Calculated properties

r²SCAN gives InGa3Se6 in P1 (remark: without LO-TO splitting) a highest-frequency Γ mode without LO–TO splitting of 283 1/cm. r²SCAN gives Ac₂Th₂O₆Te in Cmcm a mass per unit volume of 8.94 g/cc, a decomposition energy (negative if stable) of 92 meV atom⁻¹ and an E_coh per atom of 7.17 eV per atom. r²SCAN predicts that scheelite-type SrMoO₄ in I4₁/a has a static relative permittivity of 9.2. As measured, SrMoO4 (I41/a) has a static permittivity of 9.49 (ceramic, microwave frequency). optB86b-vdW predicts that InBr in Cmcm has a total magnetic moment per atom of 0.00 μ_B/atom. r²SCAN predicts that Ca2InNbO6 in P21/c has a calculated direct band gap of 4.24 eV. r²SCAN+D4 gives HfTi₂Se₃S₃ in R3 a mean atomic volume of 22.1 Å³/atom. r²SCAN gives Rb₂GaCrI₆ in P-1 a mass per unit volume of 4.42 g/cc, a decomposition energy (negative if stable) of 75 meV atom⁻¹ and an E_coh per atom of 2.54 eV per atom. r²SCAN predicts that Nb₄Mo₂ZnSn in Pmmm has a mass per unit volume of 9.03 g/cc, a decomposition energy (negative if stable) of 130 meV atom⁻¹, an E_coh per atom of 5.27 eV per atom and a density of states at the Fermi energy of 0.95 per eV per atom. PBEsol gives ErSc3O6 in Pcca a mean atomic volume of 12.3 Å³/atom. DD-RSH-CAM with spin-orbit coupling predicts that wurtzite CdTe in P63mc has a calculated DD-RSH-CAM minimum direct gap minus fundamental gap of 0.00 eV. r²SCAN predicts that Bi₄O₇ in Pnma has an ε_inf of 6.70. r²SCAN+rVV10 predicts that CsCuF₆ in R-3 has a mass per unit volume of 4.15 g/cc, a decomposition energy (negative if stable) of 26 meV atom⁻¹ and an E_coh per atom of 2.96 eV per atom. r²SCAN gives NbFePt₂ in P4/mmm a calculated band gap of 0.00 eV. r²SCAN predicts that NdNi4Al in Cmmm has a mass per unit volume of 7.86 g/cc, a decomposition energy (negative if stable) of -26 meV atom⁻¹ and a density of states at the Fermi energy of 0.43 per eV per atom. HSE06 gives LiMg₂SbTe in P3m1 a calculated direct band gap of 2.42 eV. r²SCAN gives BeZrN2 in P3m1 an ε_inf of 7.36, a lowest optical phonon frequency of 214 1/cm, a wavenumber of the highest vibrational mode at the Brillouin zone center with TO–LO splitting of 1036 1/cm, a greatest of the three principal refractive indices of 2.85 and a largest principal value of Z*(Zr) of 6.09 e.